Calculated properties

Q: What does PET-OMat-S (machine-learned potential) give for the (11-20) trigonal PdRh surface (P3m1) (9.5 Å thin film)?
A: The surface energy σ is 1.9 J m-2.

Q: What does TPSS give for a Bi(Sn) center in tetragonal SnMg7 (I4/mmm) (1/9 substitution)?
A: The DOS near E_F (about ±0.4 eV) is 0.395 states/eV per atom.